r²SCAN on HSE06 geometries predicts that a nearest-neighbor Ge_Y–Ca_Y pair in cubic Y2O3 (charge +2, spin 1, on the Y site with 6 O at a mean 2.28 Å and the Y site with 6 O at a mean 2.28 Å, about C1 symmetry, nucleus: Ge with 4 O at 1.78 to 1.80 Å, part of the defect, 2.91 Å from the atom with the most spin) (remark: the isotropic part lacks core polarization) has an isotropic component of the germanium-73 hyperfine tensor of 1.28 MHz and a b(⁷³Ge) (hyperfine tensor with A∥ = a + 2b) of -0.03 MHz.
r²SCAN on HSE06 geometries predicts that Ga on Ge's site in rutile GeO2 (P42/mnm) (charge 0, spin 1/2, about Cs symmetry, nucleus: Ge with 6 O at 1.83 to 2.00 Å, 2.0 Å from the atom with the most spin) (remark: the isotropic part lacks core polarization) has an isotropic component of the germanium-73 hyperfine tensor of 5.99 MHz and a b(⁷³Ge) (hyperfine tensor with A∥ = a + 2b) of 0.17 MHz.